We ran revPBE on a C-on-N substitution (CN) (next to 3 Mo and 3 Ta) in hexagonal Mo3TaN4 in P-6m2 (25% C) and found that its DOS near EF (about ±0.4 eV) is 0.369 states/eV per atom. When Al substituting for Si (4-fold site) in ThRhSi3 in I4mm (1 in 15) is calculated with GGA-PBEsol, the DOS near EF (about ±0.4 eV) is 0.384 states/eV per atom.